Simulation summary

Crystal, Symmetry, Functional, Remark, Result
NH4NaPO3F·H2O, Pc, r²SCAN+rVV10 and r²SCAN, signs depend on the cell's orientation, piezoelectric strain coefficient d31 -0.9 pC/N; piezoelectric strain coefficient d32 1.2 pC/N; piezoelectric strain coefficient d33 0.1 pC/N; piezoelectric strain coefficient d35 -10.5 pC/N
Gd3ZnAlS7, No. 173, r²SCAN and HSE06, signs depend on the cell's orientation, piezoelectric strain coefficient d14 1.4 pC/N; piezoelectric strain coefficient d15 2.9 pC/N; piezoelectric strain coefficient d31 4.0 pC/N; piezoelectric strain coefficient d33 -16.8 pC/N